Calculated properties

crystal, space group, system, theory, remark, result
In1 La1 Ni2, "P6_3/mmc, #194", "Ba_La defect, 1 in 8", DFT-HSE06, -, "near-Fermi-level density of states (DOS, window half-width ≈ 0.4 eV) 0.555 states/eV per atom"
Cu7BiO12, Im-3, "neutral Bi-on-Cu antisite (4-fold site), 40-atom cell", DFT-PBEsol, -, "near-Fermi-level density of states (DOS, window half-width ≈ 0.4 eV) 0.403 states/eV per atom"
C1 Ge1 Si1, "P1, #1", -, DFT (LDA), doubtful, "near-Fermi-level density of states (DOS, window half-width ≈ 0.4 eV) 0.136 states/eV per atom"
Co2 Hf1 Si2, "I4/mmm, #139", "Re_Si defect, 1 in 10", DFT (LDA), -, "near-Fermi-level density of states (DOS, window half-width ≈ 0.4 eV) 0.653 states/eV per atom"
Ni5 P1 Zn1, "P4/mmm, #123", "Te_P defect, 1 in 4", r2SCAN+SOC, -, "near-Fermi-level density of states (DOS, window half-width ≈ 0.4 eV) 0.860 states/eV per atom"
V4W3Cr, P4/mmm, "neutral Cr-on-V antisite (8-fold site), 32-atom cell", HISS, -, "near-Fermi-level density of states (DOS, window half-width ≈ 0.4 eV) 0.726 states/eV per atom"
Si3 U1, "Pm-3m, #221", "Y_U defect, 1 in 8", DFT-r2SCAN, -, "near-Fermi-level density of states (DOS, window half-width ≈ 0.4 eV) 0.701 states/eV per atom"
HfMoCr4, F-43m, "Na substituting for Hf, 1 in 4", optB86b-vdW, -, "near-Fermi-level density of states (DOS, window half-width ≈ 0.4 eV) 0.865 states/eV per atom"
In1 Pd4 Sr1, "F-43m, #216", -, DFT-HSE06, -, "near-Fermi-level density of states (DOS, window half-width ≈ 0.4 eV) 0.310 states/eV per atom"
Nb4AlC3 MAX phase, -, "Li_Al defect, 25% Li", DFT (LDA), -, "near-Fermi-level density of states (DOS, window half-width ≈ 0.4 eV) 0.331 states/eV per atom"
Au1 Ni1 Pt1 Zn3 Zr3, "P3, #143", "Au_Zn^0 defect, 27-atom cell", r2SCAN+SOC, -, "near-Fermi-level density of states (DOS, window half-width ≈ 0.4 eV) 0.570 states/eV per atom"
Sc2Zr3N4, P-3m1, "In substituting for Sc, 1 in 8", DFT-r2SCAN, -, "near-Fermi-level density of states (DOS, window half-width ≈ 0.4 eV) 0.336 states/eV per atom"
YPdZn, P-62m, -, DFT-r2SCAN, -, "near-Fermi-level density of states (DOS, window half-width ≈ 0.4 eV) 0.627 states/eV per atom"
Au2 Sn2 Zn3, "P6_3/mmc, #194", "In_Sn defect, 1 in 12", DFT-PBEsol, -, "near-Fermi-level density of states (DOS, window half-width ≈ 0.4 eV) 0.313 states/eV per atom"
Al4 Co3 Mn1, "P4/mmm, #123", "Va_Al^0 defect (14-fold site), 32-atom cell", DFT-r2SCAN, "doubtful: the cells may be in different spin or electronic states, so their differences needn't come from the stated change", "near-Fermi-level density of states (DOS, window half-width ≈ 0.4 eV) 0.455 states/eV per atom; spin polarization ratio near the Fermi energy 0.24 %; net magnetic moment of the simulation cell (spin only) 12.88 μB"
layered perovskite Sr2MoO4, I4/mmm, -, DFT-HSE06, -, "near-Fermi-level density of states (DOS, window half-width ≈ 0.4 eV) 0.268 states/eV per atom"
Ag1 Al4 Au3 La2, "C222, #21", -, DFT-HSE06, -, "near-Fermi-level density of states (DOS, window half-width ≈ 0.4 eV) 0.433 states/eV per atom"
Co1 Ni2 Ru1 Si8, "Fmmm, #69", -, r2SCAN+SOC, -, "near-Fermi-level density of states (DOS, window half-width ≈ 0.4 eV) 0.272 states/eV per atom"
Ba6 N6 O1 Os2, "R-3, #148", "Li_i^0 defect, 30-atom cell", DFT-PBEsol, doubtful, "near-Fermi-level density of states (DOS, window half-width ≈ 0.4 eV) 0.528 states/eV per atom; net magnetic moment of the simulation cell (spin only) 1.803 μB"
LaCr2Si2C, P4/mmm, "Sb substituting for Cr, 1 in 8", rVV10, -, "near-Fermi-level density of states (DOS, window half-width ≈ 0.4 eV) 0.630 states/eV per atom; spin polarization ratio near the Fermi energy 4.50 %; net magnetic moment of the simulation cell (spin only) 3.702 μB; highest spin magnetic moment among all atomic sites 0.847 μB"
Bi2 Pt1, "P-3m1, #164", "O_i^0 defect, 27-atom cell", HSEsol, -, "near-Fermi-level density of states (DOS, window half-width ≈ 0.4 eV) 0.428 states/eV per atom"
NaCl-type InAs, -, "Ta_In defect, 1 in 16", DFT-r2SCAN, -, "near-Fermi-level density of states (DOS, window half-width ≈ 0.4 eV) 0.432 states/eV per atom"
Ge2 W1, "I4/mmm, #139", "Ni_Ge defect, 25% Ni", GAM, -, "near-Fermi-level density of states (DOS, window half-width ≈ 0.4 eV) 0.846 states/eV per atom"
Sb3 Y5, "P6_3/mcm, #193", "As_Sb defect, 1 in 12", DFT-HSE06, -, "near-Fermi-level density of states (DOS, window half-width ≈ 0.4 eV) 0.613 states/eV per atom"
Ba3Ga2, P4/mbm, "neutral Ga vacancy, 40-atom cell", DFT-HSE06, -, "near-Fermi-level density of states (DOS, window half-width ≈ 0.4 eV) 0.928 states/eV per atom"
Ge3 Hg4 Sn1 Sr6, "C2, #5", -, DFT-PBEsol, -, "near-Fermi-level density of states (DOS, window half-width ≈ 0.4 eV) 0.601 states/eV per atom; enthalpy of mixing ΔH_mix from the Immm end members Sr3Hg2Sn2 and Sr3Hg2Ge2 6.283 meV atom⁻¹"
Ca2 Ir1 La2, "P2/m, #10", -, optB88-vdW, -, "near-Fermi-level density of states (DOS, window half-width ≈ 0.4 eV) 0.911 states/eV per atom"
ZrTi5Ge3, Amm2, -, DFT-r2SCAN, -, "near-Fermi-level density of states (DOS, window half-width ≈ 0.4 eV) 0.662 states/eV per atom; enthalpy of mixing ΔH_mix from the P-62m end members Zr2Ge and Ti2Ge 66.57 meV atom⁻¹"
P3 Pd6 Y2, "P31m, #157", -, r2SCAN-L, -, "near-Fermi-level density of states (DOS, window half-width ≈ 0.4 eV) 0.440 states/eV per atom"
B2 C1 Pt2 Y1, "I4/mmm, #139", "Va_C^0 defect, 30-atom cell", DFT (LDA), -, "near-Fermi-level density of states (DOS, window half-width ≈ 0.4 eV) 0.330 states/eV per atom"
Nb3 Ta4 V1, "P4/mmm, #123", "Pb_Nb defect (14-fold site), 1 in 12", rev-vdW-DF2, -, "near-Fermi-level density of states (DOS, window half-width ≈ 0.4 eV) 1.257 states/eV per atom"
AlB2-type MgB2, "P6/mmm, #191", "Cu_Mg defect, 12.5% Cu", SCAN+rVV10, -, "near-Fermi-level density of states (DOS, window half-width ≈ 0.4 eV) 0.207 states/eV per atom"